{"compound": "low-cristobalite SiO₂ (101) facet terminated by single silanols at 4.9/nm²", "system": "Sr atom (in C10H15Sr; bonded to 5 C, and to 4 O of the surface) of reacted Sr(C5Me5)2 (split into C10H15Sr (on O) and C10H16 (with H from the slab, with no bond to the surface)), surface coverage 0.61 nm⁻²", "method": "r²SCAN ΔSCF on r²SCAN+rVV10 geometries", "remark": "its lab check passed, but had no case like this; its calibration, in a metal, may not carry over; other products may be lower", "BE(Sr 3d5/2) relative to E_vac of the surface prior to adsorption (single-line experimental calibration) [eV]": 138.47}
{"compound": "indium gallium oxide (amorphous, 3 In per 1 Ga)", "system": "Ga atom (bonded to 4 O; 3.64 Å from the defect) at an O vacancy (charge +2; the missing O was bonded to 3 In and 1 Ga; nearest metals In at 1.9 Å, In at 2.2 Å, Ga at 2.4 Å, In at 2.6 Å and In at 3.3 Å)", "method": "LAK on r²SCAN geometries", "remark": "such values missed their lab check; a learned potential made the glass", "C_Q (e²qQ/h) of ⁷¹Ga [MHz]": 26.3}
{"compound": "hydrogen-terminated silicon (100)-(2×1) with one hydrogen atom at each end of every dimer", "system": "band of the Si-B stretch of BH bonded to B and Si (mixed with the motion of the slab's own bonds; one mode per cell) at the reacting site after the step Si-H* + B2H6 → Si-B2H5* + H2, supercell cross-section 1.2 nm²", "method": "DFT (PBEsol)", "remark": "the product may have lower forms", "avg. bond length (stretching bonds) [angstrom]": 2.015}
{"compound": "the third transition state in the aqueous cleavage of the Si-O bond of SiF3-OZr(OH)3 (a cluster model of a silicate of Zr) by HF2⁻", "system": "3 further explicit waters, etchant at 1 mol/L, associative path; at this point: Si-F forms", "method": "B3LYP-D4/C-PCM", "Si–O distance to the leaving group [angstrom]": 1.715, "absolute value of the imaginary frequency [cm⁻¹]": 66, "d(Si–F) of the forming bond [angstrom]": 2.994, "∠(incoming group···central atom–leaving group) [degrees]": 72}
{"compound": "TiSi₂", "space_group": "Fddd, orthorhombic", "system": "freestanding 0.87-nm-thick (111)-oriented thin film, a<b<c axis convention, 14 atomic layers, both sides ending in Si with the cut 0.28 Å above the next Si layer, ordered layer of adsorbed O (4.4 atoms/nm²) on the top surface", "method": "r2SCAN meta-GGA", "remark": "partly reconstructed from the ideal cut", "relaxed interlayer spacing d_1,2 (layers numbered from the top) [angstrom]": 0.106, "relaxed interlayer spacing d_2,3 (layers numbered from the top) [angstrom]": 1.044, "relaxed interlayer spacing d_3,4 (layers numbered from the top) [angstrom]": 0.323}
{"compound": "Nb₄N₃", "space_group": "I4/mmm, tetragonal", "system": "lanthanum diffusion by exchange with a vacancy, at a Nb lattice site with a paired Nb vacancy, rich limits bounded by the pure elements or by spontaneously forming vacancies, no competing compounds included", "method": "PBEsol on r²SCAN geometries", "remark": "the same calculation in r2SCAN missed its lab check; diffusion in real samples may be far faster", "diffusion activation energy at the equilibrium vacancy concentration under Nb-rich conditions [eV]": 5.38, "diffusion activation energy at the equilibrium vacancy concentration under N-rich conditions [eV]": 3.34}
{"compound": "polar orthorhombic (Pca21) Hf₀.₅Zr₀.₅O₂ with Sc on 12.5% of the cation sites and compensating vacancies on 3.12% of the O sites", "system": "(001) film with ε_xx = ε_yy = -2% in the film plane, one Hf₁₄Zr₁₄Sc₄O₆₂ SQS supercell, all polar units switched together via the tetragonal phase", "method": "r2SCAN meta-GGA", "remark": "not checked against measurements; the polar phase is strongly distorted", "ferroelectric switching barrier [meV per formula unit]": 28.3, "ΔE between final and initial polarization states, E_final − E_initial, with dopants kept on their original sites [meV per formula unit]": 10.1, "P_s along c (ΔP/2) [μC cm⁻²]": 44.0}
{"compound": "reaction Rh(MeCp)(chd)* + O* → Rh(chd)* + cyclo[C(CH3)(O)CHCHCHCH]* on Rh(100)", "system": "chd: 1,3-cyclohexadiene", "method": "harmonic transition-state theory on RPBE//rev-vdW-DF2", "remark": "an adsorbed state has a lower form, perhaps behind a barrier; the path may rise further; only an estimate, as no saddle converged", "log10 of the forward rate constant in s⁻¹ at 200 °C, per site at unit coverages": 6.2, "log10 of the forward rate constant in s⁻¹ at 300 °C, per site at unit coverages": 7.2, "log10 of the forward rate constant in s⁻¹ at 400 °C, per site at unit coverages": 7.8}
{"compound": "a regular Si-O bond near the interface of SiO2 on the polar faces of GaN", "system": "1.3 Å into the amorphous SiO2 from interface 1, the Ga face, (0001), of GaN against SiO2, total charge 0, reaction: Si-O + NH3 → Si-NH2 + H-O", "method": "r²SCAN + harmonic transition-state theory", "remark": "one path at one site in one model; only H's modes are counted, with one too many at the saddle; no tunnelling; not checked against measurements", "forward H/D kinetic isotope effect at 125 °C": 1.5, "forward H/D kinetic isotope effect at 400 °C": 1.2, "H/D KIE for the reverse step at 125 °C": 1.2, "H/D KIE for the reverse step at 400 °C": 1.2}
{"compound": "initially bare 4H-SiC(112̄0) slab + 22.4 H nm⁻²", "system": "reaction 1/2 H2(g) → H(surface), 1.07 nm^2 surface supercell", "method": "HSE06//r²SCAN+rVV10", "remark": "r2SCAN+rVV10 missed its lab check on metals; a rebuilt layer, which a real surface needn't reach", "coverage-averaged reaction energy, 0 → this coverage [eV]": -0.83, "average reaction energy from 18.7 per nm² to this coverage [eV]": 0.11}
{"compound": "indium gallium oxide (amorphous, 1 In per 2 Ga)", "system": "Ga atom (bonded to 4 O at 1.85 to 1.88 Å), quenched, defect-free, sample ID 8", "method": "HSE06 on r²SCAN geometries", "remark": "such values missed their lab check; a learned potential made the glass", "C_Q (e²qQ/h) of ⁷¹Ga [MHz]": 12.6}
{"compound": "amorphous HfO2 with 6.7 OH per nm²", "system": "C atom (bonded to 2 H, N and C; one of 2 alike) of intact adsorbed SiH3(NEt2), coverage 0.84 per nm²", "method": "HSE06 ΔSCF on r²SCAN+rVV10 geometries", "remark": "its lab check passed, but had no case like this; one small patch, and a learned potential made the glass", "BE(C 1s) relative to E_vac of the surface prior to adsorption (single-line experimental calibration) [eV]": 290.46}
{"compound": "amorphous La2Hf2O7", "system": "reaction Hf-O + HF → Hf-F + H-O of one molecule with one Hf-O bond, lowest found in a search over such bonds", "method": "rev-vdW-DF2 on r²SCAN+rVV10 geometries", "remark": "the same calculation in r2SCAN+rVV10 missed its lab check on reaction energies; a learned potential made the glass; the search is unsure in glasses with a metal; may be too high, as the bonds picked for it gave no value; the attacked bond doesn't fully break", "product-state energy with the free molecule plus empty glass as the zero of energy (negative = more stable) [eV]": -1.29}
{"compound": "adsorbed CCC on Al/Ru-terminated RuAl(110)", "method": "rev-vdW-DF2", "minimum bond length from adsorbed-species carbon to surface ruthenium [angstrom]": 1.90, "minimum bond length from adsorbed-species carbon to surface aluminum [angstrom]": 2.19, "maximum C-C bond length within the adsorbate [angstrom]": 1.37}
{"compound": "Ge(100) 2×1 with both atoms of every dimer bearing one I", "system": "etch step (*Ge)2(*GeI)GeI + HF(g) → (*Ge)2(*GeI)GeF + HI(g) (HF replacing I), 1.28 nm^2 surface supercell", "method": "transition-state theory on HSE06-D3(BJ)//r²SCAN+rVV10", "remark": "r2SCAN+rVV10 missed its lab check on barriers", "log10 of the rate of passing over the activation barrier in s⁻¹ per available site, gas reactant at 1 Torr, 25 °C": -16.6, "log10 of the rate of passing over the activation barrier in s⁻¹ per available site, gas reactant at 1 Torr, 250 °C": -8.2, "log10 of the rate of passing over the activation barrier in s⁻¹ per available site, gas reactant at 1 Torr, 600 °C": -3.6, "log10(k/s⁻¹) from the adsorbed state at 25 °C": -10.7, "log10(k/s⁻¹) from the adsorbed state at 250 °C": -1.2}
{"compound": "Pt2Al3", "space_group": "P-3m1", "method": "PBEsol on rescaled r²SCAN geometries", "remark": "not checked against measurements", "bulk ballistic conductance per unit area along [21̄1̄0] at 300 K [×10¹⁵ S/m²]": 0.485}